optB86b-vdW run on trigonal CsIrO2 (space group P-3m1, no. 164) finished: volume per atom = 15.6 A^3/atom
SevenNet-l3i5 (machine-learned potential) run on orthorhombic Ti3VCN3 (space group Pmm2, no. 25) finished: volume per atom = 9.5 A^3/atom
DFT-HSE06 run on tetragonal ordered Si1.5Ge0.5C (space group I-4m2, no. 119), under biaxial strain of +1.5% in the (100) plane finished: volume per atom = 13.3 A^3/atom
DFT-PBEsol run on rhombohedral Hf3S (space group R-3c, no. 167) finished: volume per atom = 20.1 A^3/atom
HISS+SOC run on monoclinic Hf2TaV3C4 (space group C2, no. 5) finished: volume per atom = 12.2 A^3/atom
DFT-HSE06 run on tetragonal ordered Sr0.8Ca0.2O (space group I4/m, no. 87) finished: volume per atom = 16.5 A^3/atom
DFT-r2SCAN run on Cd2Hg2SeS3 (space group C2) finished: volume per atom = 26.5 A^3/atom
r2SCAN+D4 run on tetragonal ordered K0.5Rb0.5BrF (space group I4mm, no. 107) finished: volume per atom = 25.0 A^3/atom
r2SCAN+D3(BJ) run on rhombohedral yttrium scandate (space group R3c, no. 161) finished: volume per atom = 12.7 A^3/atom
MACE-MPA-0 (machine-learned potential) run on tetragonal thallium niobate (space group P4mm, no. 99) (remark: doubtful: it relaxed to a cell whose proportions differ from the given one's by over 8%) finished: volume per atom = 16.4 A^3/atom
rVV10 run on TiSn3Se8 (space group P2/m), +2.4% uniaxial strain along [100] finished: volume per atom = 26.2 A^3/atom
MACE-MPA-0 (machine-learned potential) run on rhombohedral ordered In0.75Al0.25P (space group R3m, no. 160) finished: volume per atom = 25.1 A^3/atom